| compound | space group | case | method | remark | ionization potential [eV] | experiment |
|---|---|---|---|---|---|---|
| beta-cristobalite SiO2 (110) | I-42d, No. 122 | thickness t = 12.5 Å | r²SCAN | - | 8.53 | SiO2 (amorphous): ionisation energy 9.4 eV |
| beta-Ge3N4 (0001) | P63/m, No. 176 | thickness t = 7.8 Å | GGA-PBE | - | 5.94 | - |
| monoclinic C1 N1 Y1 (010) | C2/m, No. 12 | thickness t = 5.6 Å | r²SCAN | - | 2.57 | - |
| β-Ga2Se3 (010) | - | thickness t = 6.0 Å | GGA-PBE | - | 5.60 | - |
| rhombohedral Bi2 Lu1 Pt2 Sc1 (11-20) | R3m, No. 160 | thickness t = 9.3 Å | GGA-PBE | doubtful: the k-points may have missed a band edge, or a crossing of bands | 3.85 | - |
| C1 Ca1 F1 K1 O3 | - | (11-20)-cut slab, with a thickness of about 8 Å | PBE+D4 | - | 5.74 | - |
| B1 LiF (001) | - | thickness t = 5.9 Å | PBE+D3(BJ) | - | 7.78 | LiF (Fm-3m): ionisation energy 12.3 eV (approximate; called work function, vacuum level to valence band top) |
| trigonal Al1 Cu2 In1 O4 (10-10) | P-3m1, No. 164 | thickness t = 10.8 Å | PBE+U+D3(BJ) | - | 5.18 | - |